Within PBEsol, TaNbMoSi6 [P2221] (P2221 order with 0% unlike pairs) is found to have a N(E) within ~0.4 eV of E_F of 0.294 states/eV per atom and an energy relative to the P2 ordering of -6.058 meV atom⁻¹.
Within rev-vdW-DF2, NiO [P4/nmm] (on the lattice of SnO) is found to have a N(E) within ~0.4 eV of E_F of 0.893 states/eV per atom, a spin polarization near the Fermi level of -44.78 % and a maximum atom-resolved spin moment of 0.912 μ_B. Experiment gives unstrained NiO (Fm-3m) an ordered moment of 1.8 μB (for Ni, neutron diffraction).
La-123 (LaBCO) (+1% biaxial strain parallel to (001)) was studied in WC, where its N(E) within ~0.4 eV of E_F equals 0.514 states/eV per atom.
Within LDA, TaWMo2Se8 [P-6m2] (-1.5% biaxial strain in the (11-20) plane, other dimensions held) is found to have a N(E) within ~0.4 eV of E_F of 0.204 states/eV per atom.
Within optB88-vdW, B2 MnZn [Pm-3m] (+1.6% biaxial strain in the (001) plane, other dimensions held) is found to have a N(E) within ~0.4 eV of E_F of 0.675 states/eV per atom and a maximum atom-resolved spin moment of 3.350 μ_B. In the lab, unstrained Mn0.50Zn0.50 (alloy, β1, CsCl type, Pm-3m) shows an ordered moment of 3.4 μB (for Mn, canted, total Mn moment, neutron diffraction).
NbW2MoS8 [Pmm2] (+2% biaxial strain in the (010) plane, other dimensions held) was studied in PBE+D3(BJ), where its N(E) within ~0.4 eV of E_F equals 0.223 states/eV per atom, its strain energy per atom equals 11.69 meV atom⁻¹ and its ⟨σ_∥⟩ (tension positive) equals 5.183 GPa.
Within PBE, Co2IrNiAs2 [P-62m] (+1% biaxial strain in the (0001) plane) (remark: doubtful) is found to have a N(E) within ~0.4 eV of E_F of 0.867 states/eV per atom and a spin polarization near the Fermi level of -46.00 %.
CHf4N5Ta2 [P-3m1, no. 164] was studied in r2SCAN, where its N(E) within ~0.4 eV of E_F equals 0.217 states/eV per atom.
Within PBE, Hf5N8Nb3 [P2/m, no. 10] (-1% [100] uniaxial strain) is found to have a N(E) within ~0.4 eV of E_F of 0.323 states/eV per atom, a strain energy per atom of 1.223 meV atom⁻¹ and a σ_uniaxial (tensile > 0) of -3.325 GPa.
Within PBEsol, Co3Ta [R-3m, no. 166] (+2.4% biaxial strain parallel to (0001)) is found to have a N(E) within ~0.4 eV of E_F of 1.143 states/eV per atom, a strain energy per atom of 21.05 meV atom⁻¹ and a ⟨σ_∥⟩ (tension positive) of 11.63 GPa.
Within PBE, N7Nb2Ta2Ti3 [R3m, no. 160] is found to have a N(E) within ~0.4 eV of E_F of 0.437 states/eV per atom.
Pt3S6Se2Zr [P3m1, no. 156] was studied in PBE+D3(BJ) (remark: doubtful), where its N(E) within ~0.4 eV of E_F equals 0.151 states/eV per atom.